First-principles data

When the second transition state in the aqueous cleavage of the Ti-N bond of Ti(OH)3-NH2 (a cluster model of the oxidised surface of a nitride of Ti) by H2O2 (keeping its O-O bond) (3 further explicit waters, etchant at 1 mol/L, a path on which the metal first binds the new group; at this point: 2 H transfers) is calculated with ωB97M-V/SMD//B3LYP-D4, the Ti(central)–N(leaving) Wiberg index is 0.38, the IAO charge on the central Ti atom is 1.38 e and the net atomic charge of the leaving N from IAO population analysis is -0.79 e.